We ran hybrid DFT (HSE06) on a (110) slab of intermetallic Ba₂MgAu (~8 Å thick, indexed on the ordered crystal's axes) and found that its density of states N(E) averaged over approximately EF ± 0.2 eV is 0.950 states/eV per atom.

When ordered Ta₂W₂.₅Mo₀.₅(110) surface (space group P4/mmm) (film 9.0 angstroms in thickness) is calculated with DFT (PBEsol), the density of states N(E) averaged over approximately EF ± 0.2 eV is 0.705 states/eV per atom.

When the barium iridium nickel arsenide BaIrNiAs₂ (space group I4̄m2) is calculated with r2SCAN+rVV10, the density of states N(E) averaged over approximately EF ± 0.2 eV is 0.869 states/eV per atom.

We ran DFT-LDA on the (010) surface of La6BiSe5 (space group C2/m) (19.5 Å film) and found that its density of states N(E) averaged over approximately EF ± 0.2 eV is 0.485 states/eV per atom.

We ran DFT (r2SCAN) on a (110) film of Ca5Zn4Ge (about 10 Å thick (on the ordered crystal's own axes)) and found that its density of states N(E) averaged over approximately EF ± 0.2 eV is 0.675 states/eV per atom.

When ordered Hf₀.₈Ti₀.₂N(110) surface (space group I4/m) (film 14.9 angstroms in thickness) is calculated with DFT (r2SCAN), the density of states N(E) averaged over approximately EF ± 0.2 eV is 0.407 states/eV per atom.

When intermetallic VNi₂Ga(110) surface (space group P4/mmm) (film 5.6 angstroms in thickness) is calculated with GAM, the density of states N(E) averaged over approximately EF ± 0.2 eV is 1.028 states/eV per atom.

When the titanium zinc germanide Ti₂ZnGe₃ (space group Amm2) is calculated with hybrid DFT (HSE06), the density of states N(E) averaged over approximately EF ± 0.2 eV is 0.393 states/eV per atom.

When intermetallic Zr₅Cu₂Al(100) surface (space group I4/mmm) (film 10.7 angstroms in thickness) is calculated with r2SCAN+D3(BJ)-ATM+SOC, the density of states N(E) averaged over approximately EF ± 0.2 eV is 0.993 states/eV per atom.

We ran DFT-LDA on ordered RhIn₀.₂Al₀.₈ (space group P4/mmm) and found that its density of states N(E) averaged over approximately EF ± 0.2 eV is 0.282 states/eV per atom.

We ran DFT (PBEsol) on the (001) surface of Ir2RhAl8 (space group Immm) (11.4 Å film) and found that its density of states N(E) averaged over approximately EF ± 0.2 eV is 0.326 states/eV per atom.

When the (100) surface of Zr4Zn2S (space group C2/m) (8.9 Å film) is calculated with hybrid DFT (HSE06), the density of states N(E) averaged over approximately EF ± 0.2 eV is 0.817 states/eV per atom.